Computed values

formula	symmetry	method	44 component of the elastic stiffness tensor in Voigt notation [GPa]	55 component of the elastic stiffness tensor in Voigt notation [GPa]	66 component of the elastic stiffness tensor in Voigt notation [GPa]
MnAl₂AsO₈	Cmmm, orthorhombic	r²SCAN+U	136	160	77.1